crystal, space group, method, average distance from K to its 2 nearest neighbors [Å]
AgK₃Rb₂O₂Te, #25, DFT (r2SCAN), 2.729